Calculated properties

the aqueous cleavage of the Si-O bond of Si(CH3)(OH)2-OSiH3 (a cluster model of a low-k organosilicate) by HF, 3 further explicit waters, etchant at 1 mol/L, associative path by ωB97M-V/SMD//B3LYP-D4 (remark: this method missed its lab check) -> electronic energy ΔE of the prereaction complex referenced to the free reactants -37.2 kJ mol⁻¹, Eel(TS1) − Eel(separated reactants) for Si–F bond formation with H transfer 6.4 kJ mol⁻¹, electronic energy ΔE of the first intermediate (an adduct) with the separated reactants as zero -7.4 kJ mol⁻¹, ΔE(TS2, H transfer) relative to separated reactants -4.5 kJ mol⁻¹, Eel(INT2, adduct) − Eel(separated reactants) -18.2 kJ mol⁻¹, electronic energy of TS3 (Si-O bond cleavage) relative to the separated reactants -15.7 kJ mol⁻¹